[vdW-DF2] NH₂ adsorbed on TiN(111) with a full monolayer of NH at the next N lattice sites, 1.08 intact molecules per nm² (remark: an idealized termination; at best metastable, as a reacted form is lower in r2SCAN+rVV10; a bond of the surface opens): shortest bond length between an N atom of the adsorbate and an Ti atom of the surface = 1.95 angstrom
[r2SCAN+rVV10] SiMe3(NMe2) adsorbed on bare anatase TiO2(101), coverage 0.86 per nm², intact: shortest bond length between an N atom of the adsorbate and an Ti atom of the surface = 2.39 angstrom, largest Si-N bond length change, adsorbed minus free molecule = 0.088 angstrom, largest C-N bond length change, adsorbed minus free molecule = 0.036 angstrom, largest Si-C bond length change, adsorbed minus free molecule = -0.011 angstrom
[rev-vdW-DF2] aniline adsorbed on bare C54-TiSi2(001), coverage 0.64 per nm², intact (remark: the thin slab distorts; the surface is metastable, as it has a lower form; a bond of the surface opens): shortest bond length between an N atom of the adsorbate and an Ti atom of the surface = 2.31 angstrom
[rev-vdW-DF2] atomic nitrogen on the bare Ti(0001) surface, adsorbate surface density 0.84 × 10¹⁸ m⁻² (remark: the program warned about an electronic state): shortest bond length between an N atom of the adsorbate and an Ti atom of the surface = 1.90 angstrom
[rev-vdW-DF2] Si-terminated TiSi(210) slab with CH₃NH₂ adsorbed (bulk axes b < c < a): closest N(ads)–Ti(surf) contact = 2.25 angstrom, intramolecular C–H bond length of the adsorbed species = 1.10 angstrom, intramolecular C–N bond length of the adsorbed species = 1.48 angstrom, intramolecular N–H bond length of the adsorbed species = 1.02 angstrom